Simulation summary

CoTi2S4 (C2/m) / DFT (r2SCAN) / incompressibility 83 GPa
huntite-type Al3B4O12Sm / DFT (r2SCAN) / incompressibility 203 GPa
triclinic Cr8LuO48Sc7Te8 (P-1) / r2SCAN+U / incompressibility 177 GPa
orthorhombic Bi6In2Sr5 (Pbam) / r2SCAN+rVV10 / incompressibility 34 GPa
Ta2S (Pbcm) / DFT (r2SCAN) / incompressibility 159 GPa
hexagonal GeSb4Te7 / DFT (r2SCAN) / incompressibility 24 GPa
rhombohedral Mg8Mn3O11 (R-3m) / r2SCAN+U / incompressibility 164 GPa
trigonal N4Y3Zr2 (P-3m1) / DFT (r2SCAN) / incompressibility 150 GPa
monoclinic Co6FeGa3 (P2_1/m) / DFT (r2SCAN) / incompressibility 191 GPa
tetragonal GaPtZn (P4_2/mmc) / DFT (r2SCAN) / incompressibility 127 GPa
monoclinic AlCl6I3 (C2/c) / DFT (r2SCAN) / incompressibility 5 GPa
orthorhombic LuMnSn2 (Pbam) / DFT (r2SCAN) / incompressibility 70 GPa
Bi2NiO6 (P321) / r2SCAN+rVV10 / incompressibility 138 GPa
trigonal AlAu2InO4 (P-3m1) / DFT (r2SCAN) / incompressibility 161 GPa
tetragonal CuFe3Pt4 (P4/mmm) / DFT (r2SCAN) / incompressibility 218 GPa
CeZnPO (R-3m) / DFT (r2SCAN) / incompressibility 97 GPa